{"compound": "isolated Ir adatom at an Sb-alloyed B-type step edge on Ir(111) (Sb in alternate edge sites)", "method": "DFT-PBEsol", "remark": "the adatom is metastable, as it's lower once it enters or rearranges the surface; the added element's arrangement is assumed", "energy at the step's foot relative to the terrace [eV]": -1.053}